Calculated properties

formula  space group  system  theory  remark  result
wolframite-type scandium tantalate  P2/c  Ga_Ta, 1 in 4  r2SCAN+D3(BJ)  -  net spin moment of the cell 2 μB; largest spin moment on one atom 0.748 μB
RbAg₃Te₂ (rubidium silver telluride)  P-3m1  neutral Hᵢ, 36-atom cell  AK13  -  net spin moment of the cell 1 μB; largest spin moment on one atom 0.136 μB
CsMnCrF₆ (cesium manganese chromium fluoride)  P312  neutral Crᵢ, 27-atom cell  DFT (PBEsol)  -  net spin moment of the cell 30 μB; largest spin moment on one atom 4.538 μB
Rb3Mn2Br7  I4/mmm  neutral Rb vacancy (12-fold site), 24-atom cell  mTASK  not the ground state  net spin moment of the cell 19 μB; largest spin moment on one atom 4.592 μB
CdInAlSe₄ (cadmium indium aluminum selenide)  I-4  Cl_Se, 1 in 20  HSE06 hybrid DFT  doubtful  net spin moment of the cell 1 μB
Nb₄SnSe₈ (niobium tin selenide)  F-43m  As_Sn, 1 in 4  DFT (PBEsol)  doubtful: the moment doesn't fit the electron count, so bands are partly filled on this k-mesh  net spin moment of the cell 0.699 μB; largest spin moment on one atom 0.165 μB
R-phase bismuth ferrite  -  Te_Fe, 1 in 8  MS-PBEl  -  net spin moment of the cell 4.002 μB; largest spin moment on one atom 3.928 μB
trigonal lithium niobate  -  As_Li, 1 in 8  DFT (PBEsol)  doubtful  net spin moment of the cell 0.150 μB; largest spin moment on one atom 0.024 μB